{"formula": "M-phase (P21/c) Hf0.5Zr0.5O2 (-111) film with 6 layers of metal ions and vacuum on both sides", "case": "Hf and Zr in alternate planes, bare, doped with 1 La for Hf and 1 F for O per 44 Å² cell, dopants in the second cation layer", "xc": "one-shot HSE06 on r2SCAN+rVV10 orbitals and geometries", "remark": "the same calculation in r2SCAN+rVV10 missed its lab check", "energy change on moving La from the middle of the film to the given site (negative if favorable) [eV per La]": -0.016}
{"formula": "M-phase (P21/c) HfO2 (-111) film with 6 layers of metal ions and vacuum on both sides", "case": "with 2 H2O taken up on each face, doped with 1 La for Hf and 1 interstitial H per 44 Å² cell, dopants in the second cation layer", "xc": "LDA on r2SCAN+rVV10 geometries", "remark": "the same calculation in r2SCAN+rVV10 missed its lab check", "energy change on moving La from the middle of the film to the given site (negative if favorable) [eV per La]": -0.156}